Compound  Space group  Method  Result
tetragonal Ba2Pd4AuBi3  P-4m2  r2SCAN+rVV10  Fermi-level DOS including spin-orbit effects 0.47 per eV per atom
Sr2AtO6H  P1  r2SCAN  conduction-band effective mass 0.85 m₀